Simulation summary

| Crystal | Symmetry | Case | Functional | Remark | Result | experiment |
|---|---|---|---|---|---|---|
| monoclinic HfO2 | P21/c | Nb on Hf's site next to a vacancy of O, on the O site with 3 Hf neighbours at a mean 2.08 Å, net spin 1 μB at charge -2 and 2 μB at charge -3, in a metastable form at charge -2 | hybrid DFT (HSE06) | the spin is unsure | charge-state transition level (2-/3-) referenced to the VBM 5.29 eV; charge-state transition level (2-/3-) under the CBM 0.43 eV | - |
| 4H-SiC | P63mc, hexagonal | As_Si defect, site 2a, first coordination shell 4 × C, average site–C distance 1.88 Å | HSE06 + a hydrogenic model with r²SCAN's band mass | the host's gap may be too narrow; this method missed its lab check | charge-state transition level (1+/0) referenced to the VBM 3.09 eV; charge-state transition level (1+/0) under the CBM 0.05 eV | SiC (4H, P63mc): defect level below the conduction band 127 meV (for As, donor, cubic site), defect level below the conduction band 67 meV (for As, donor, hexagonal site, Hall effect) |